Mg5NiAg6 (Immm) / r2SCAN / volume per atom: 17.1 Å³/atom
Co₃Ga₄Ni (#123) / r2SCAN / gallium 4p occupation number per atom: 2.4 / normalized first moment of the occupied Ga 4p projected density of states about E_F: -4.75 eV
Br₆RbRuTl (#149) / HSE06 / calculated electronic band gap: 1.22 eV
Cs4(SH)2Se (I4/mmm) / r²SCAN+rVV10 / electric field gradient V_zz at Cs: -7.20 ×10²¹ V/m² / EFG asymmetry parameter η at the Cs site: 0.41 / Cs NQCC (absolute value): 0.597 MHz / highest Cs NQR frequency: 0.126 MHz / electric field gradient V_zz at H: 1.88 ×10²¹ V/m² / EFG asymmetry parameter η at the H site: 0.00
La2TiCo16 (R3m) / r2SCAN / free-carrier plasma frequency: 2.20 eV / RMS Fermi velocity: 1.71 ×10⁵ m/s / ρ_0λ product: 25.8 ×10⁻¹⁶ Ω m² / ω_p,min: 2.10 eV / largest principal value of ω_p: 2.25 eV / figure of merit ρλ along the optimal transport axis: 24.6 ×10⁻¹⁶ Ω m²
NbO₄Ru (#109), 99Ru Mössbauer resonance / r2SCAN / Ru isomer shift relative to Ru metal: -0.49 mm/s / quadrupole coupling eQV_zz at the Ru site: 0.58 mm/s / electric field gradient V_zz at Ru: 7.54 ×10²¹ V/m² / EFG asymmetry parameter η at the Ru site: 0.06
GePdTa (#62) / r2SCAN / distance between the nearest palladium and germanium atoms: 2.44 Å / distance between the nearest tantalum and germanium atoms: 2.72 Å
Ba₄O₁₂RhTi₃ (#156) / r2SCAN / formation energy: -3.02 eV per atom